Q: What does transition-state theory on rev-vdW-DF2//r2SCAN+rVV10 give for (cyclopentadienyl)tris(dimethylamido)hafnium adsorbed on a full inhibitor layer of bis(dimethylamino)dimethylsilane (bound by SiMe2(NMe2)2 + H* → SiC4H12N* + C2H7N; 2.1 per nm²), less one molecule per cell, on amorphous SiO2 with 4.1 OH per nm² (1.45 nm² cell) (remark: not checked against measurements; one patch of a glass that a learned potential made; the reference layer relaxed to a lower form; the slab has a lower form; with estimated vibrations)?
A: The k_B T² d ln k_des/dT for molecular desorption at 250 °C is 0.69 eV, the log10 of the first-order rate constant for molecular desorption in s⁻¹ at 150 °C is 10.8 and the log10 of the first-order rate constant for molecular desorption in s⁻¹ at 250 °C is 12.4.

Task: estimate the transition-state theory on optB88-vdW//r2SCAN+rVV10 result for HfCl4 adsorbed on a full inhibitor layer of butanethiol (bound by BuSH + OH* → C4H9S* + H2O; 3.3 per nm²) on non-crystalline HfO2 with 6.7 surface OH groups per square nanometer (1.19 nm² cell) (remark: not checked against measurements; one patch of a glass that a learned potential made; with estimated vibrations).
Answer: k_B T² d ln k_des/dT for molecular desorption at 250 °C 1.48 eV, log10 of the first-order rate constant for molecular desorption in s⁻¹ at 150 °C 0.5, log10 of the first-order rate constant for molecular desorption in s⁻¹ at 250 °C 3.9 and log10 of the first-order rate constant for molecular desorption in s⁻¹ at 350 °C 6.2

Q: What does transition-state theory on r2SCAN+rVV10 give for (dimethylamino)trimethylsilane adsorbed on β-Si3N4(0001) with 6.0 OH and 6.0 NH per nm² (1.50 nm² cell) (remark: not checked against measurements; the slab has a lower form)?
A: The k_B T² d ln k_des/dT for molecular desorption at 250 °C is 0.87 eV, the lg(A/s⁻¹) for desorption of the undissociated molecule, T = 250 °C is 17.7, the log10 of the first-order rate constant for molecular desorption in s⁻¹ at 150 °C is 7.4, the log10 of the first-order rate constant for molecular desorption in s⁻¹ at 250 °C is 9.4, the log10 of the first-order rate constant for molecular desorption in s⁻¹ at 350 °C is 10.7 and the log10 of the first-order rate constant for molecular desorption in s⁻¹ at 450 °C is 11.6.

Task: estimate the transition-state theory on rev-vdW-DF2//r2SCAN+rVV10 result for Mo(CO)6 adsorbed on a full inhibitor layer of benzaldehyde (bound by benzaldehyde → C7H5O* + ½ H2; 2.0 per nm²), less one molecule per cell, on clean W(110) (1.48 nm² cell) (remark: not checked against measurements; the adsorbed molecule has taken so much charge that it has all but reacted; with estimated vibrations).
Answer: k_B T² d ln k_des/dT for molecular desorption at 250 °C 4.77 eV, log10 of the first-order rate constant for molecular desorption in s⁻¹ at 150 °C -37.3, log10 of the first-order rate constant for molecular desorption in s⁻¹ at 250 °C -26.4 and log10 of the first-order rate constant for molecular desorption in s⁻¹ at 350 °C -19.1

Task: estimate the transition-state theory on optB88-vdW//r2SCAN+rVV10 result for tetrakis(dimethylamido)titanium adsorbed on a full inhibitor layer of aniline (bound by aniline → C6H6N* + ½ H2; 1.9 per nm²) on clean Ru(0001) (1.57 nm² cell) (remark: not checked against measurements; with estimated vibrations).
Answer: k_B T² d ln k_des/dT for molecular desorption at 250 °C 0.99 eV, log10 of the first-order rate constant for molecular desorption in s⁻¹ at 150 °C 7.1, log10 of the first-order rate constant for molecular desorption in s⁻¹ at 250 °C 9.3 and log10 of the first-order rate constant for molecular desorption in s⁻¹ at 350 °C 10.8

Q: What does transition-state theory on optB88-vdW//r2SCAN+rVV10 give for MoO2Cl2 adsorbed on a full inhibitor layer of isopropanol (bound by iPrOH → C3H7O* + ½ H2; 3.9 per nm²), less one molecule per cell, on clean Mo(110) (1.54 nm² cell) (remark: not checked against measurements; the inhibitors move aside, over an unknown barrier; with estimated vibrations)?
A: The k_B T² d ln k_des/dT for molecular desorption at 400 °C is 3.98 eV, the log10 of the first-order rate constant for molecular desorption in s⁻¹ at 250 °C is -20.2, the log10 of the first-order rate constant for molecular desorption in s⁻¹ at 400 °C is -11.6 and the log10 of the first-order rate constant for molecular desorption in s⁻¹ at 550 °C is -6.2.

Task: estimate the transition-state theory on r2SCAN+rVV10 result for RuO4 adsorbed on a full inhibitor layer of ethanol (bound by EtOH → C2H5O* + ½ H2; 4.7 per nm²) on clean Cu(111) (1.48 nm² cell) (remark: not checked against measurements; the inhibitors move aside, over an unknown barrier; with estimated vibrations).
Answer: k_B T² d ln k_des/dT for molecular desorption at 250 °C 3.33 eV, lg(A/s⁻¹) for desorption of the undissociated molecule, T = 250 °C 17.0, log10 of the first-order rate constant for molecular desorption in s⁻¹ at 150 °C -22.7, log10 of the first-order rate constant for molecular desorption in s⁻¹ at 250 °C -15.1 and log10 of the first-order rate constant for molecular desorption in s⁻¹ at 350 °C -10.0

Task: estimate the transition-state theory on ωB97M-V//r2SCAN+rVV10 result for Mo(CO)6 adsorbed on a full inhibitor layer of ethanethiol (bound by EtSH + OH* → C2H5S* + H2O; 4.5 per nm²), less one molecule per cell, on amorphous Al2O3 with 7.2 OH per nm² (1.11 nm² cell) (remark: not checked against measurements; one patch of a glass that a learned potential made; the slab has a lower form; with estimated vibrations).
Answer: k_B T² d ln k_des/dT for molecular desorption at 250 °C 0.64 eV, log10 of the first-order rate constant for molecular desorption in s⁻¹ at 150 °C 8.8, log10 of the first-order rate constant for molecular desorption in s⁻¹ at 250 °C 10.3 and log10 of the first-order rate constant for molecular desorption in s⁻¹ at 350 °C 11.2